First-principles data

The (110) facet of alpha-Ta (4.7 Å film) was studied in PBE, where its DOS within ~0.2 eV of EF equals 1.591 states/eV per atom. HfVS₄ in C2/m, monoclinic was studied in PBE+D3(BJ), where its DOS within ~0.2 eV of EF equals 0.473 states/eV per atom, its spin polarization near the Fermi level equals 83.59 % and its maximum spin magnetic moment on a single atom equals 0.930 μ_B. The (001) facet of B20 AuBe (11.6 Å film) was studied in LDA, where its DOS within ~0.2 eV of EF equals 0.216 states/eV per atom. The (100) facet of SbVTe₄ in Pmn2₁, orthorhombic (5.4 Å film) was studied in PBEsol, where its DOS within ~0.2 eV of EF equals 0.521 states/eV per atom. SnGe3 in Pmn21 was studied in LDA (remark: doubtful), where its DOS within ~0.2 eV of EF equals 0.046 states/eV per atom. The (10-10) facet of MnNbP₂ in P-3m1, trigonal (8.5 Å film) was studied in PBEsol, where its DOS within ~0.2 eV of EF equals 0.732 states/eV per atom, its spin polarization near the Fermi level equals -15.54 % and its maximum spin magnetic moment on a single atom equals 2.586 μ_B. Within PBEsol, the (110) facet of Ti₂GeSi₃ in C222₁, orthorhombic (17.9 Å film) is found to have a DOS within ~0.2 eV of EF of 0.491 states/eV per atom. Within r²SCAN, SrCu2O3 in Cmmm is found to have a DOS within ~0.2 eV of EF of 0.304 states/eV per atom. Within r²SCAN, the (100) facet of Y₂AlSi₂ in Immm, orthorhombic (6.1 Å film) (remark: doubtful) is found to have a DOS within ~0.2 eV of EF of 0.609 states/eV per atom. Ni₂GeSi in Pmm2, orthorhombic was studied in PW91, where its DOS within ~0.2 eV of EF equals 0.319 states/eV per atom and its avg. Fermi velocity vF equals 5.772 10⁵ m/s. Within PBE, a slab cut parallel to the (110) plane of CuZn (about 8 Å thick) is found to have a DOS within ~0.2 eV of EF of 0.365 states/eV per atom. SrZn2Ag in P4/mmm was studied in PBE+D3, where its DOS within ~0.2 eV of EF equals 0.530 states/eV per atom and its avg. Fermi velocity vF equals 5.204 10⁵ m/s.